Q: What does PBEsol give for Pd3Cu2Zn intermetallic [P-3m1]?
A: The energy of formation is -0.32 eV per atom.

Task: estimate the PBEsol result for Li2Hg3PbBi4 intermetallic [P4/mmm].
Answer: energy of formation -0.14 eV per atom

Q: What does r2SCAN+rVV10 give for the cesium gadolinium sulfide CsGdS2 [R-3m]?
A: The energy of formation is -2.14 eV per atom.

Task: estimate the r2SCAN+rVV10 result for the barium cadmium arsenide Ba2CdAs2 [Ibam].
Answer: energy of formation -1.13 eV per atom

Task: estimate the r2SCAN result for thulium oxyselenide [I4/mmm].
Answer: energy of formation -3.44 eV per atom

Task: estimate the r2SCAN+rVV10 result for SrLaAuPb intermetallic [F-43m].
Answer: energy of formation -0.78 eV per atom

Task: estimate the r2SCAN result for KAlC2N4 [I4/mcm].
Answer: energy of formation -0.53 eV per atom

Task: estimate the r2SCAN+rVV10 result for potassium tellurite [P2_1/c].
Answer: energy of formation -1.68 eV per atom

Q: What does r2SCAN+rVV10 give for P2SeS2 [C2]?
A: The energy of formation is -0.15 eV per atom.

Task: estimate the r2SCAN result for antiperovskite lithium oxychloride.
Answer: energy of formation -1.99 eV per atom

Task: estimate the r2SCAN result for the lithium samarium copper arsenide Li2Sm2CuAs3 [P6_3mc].
Answer: energy of formation -1.18 eV per atom

Task: estimate the r2SCAN result for ZrCuBaRbO4 [P4/nmm].
Answer: energy of formation -2.57 eV per atom